Computed values

crystal, system, functional, remark, result
near-interface Ge dangling-bond defect backed by one Ge and two Si at SiO2 on relaxed Si0.5Ge0.5(001), "0.9 Å into the Si0.5Ge0.5 from interface 1, total charge 0, reaction: Ge-H → bare Ge + H in a nearby bond", HSE06, one path at one site in one model; the products have a lower arrangement; this method missed its lab check, backward barrier 0.32 eV; EFS − EIS 1.87 eV
Ga dangling bond with two Sb and one O back-bond near the Al2O3/Ga-terminated GaSb(001) interface, "0.2 Å into the GaSb from interface 1, the upper cation-terminated (001) face of GaSb against Al2O3, total charge 0, reaction: Ga• + HF → Ga-F + H", RPBE, "one path at one site in one model; the released atom ends up bonded, not free; an end point may not be fully relaxed; a higher saddle may be missing; more than one step, with one saddle converged; the path dips below its end; the products have a lower arrangement; not checked against measurements", backward barrier 0.61 eV